Computed values

Sn2Ni2La [I4/mmm] by PBE → formation energy -0.4 eV per atom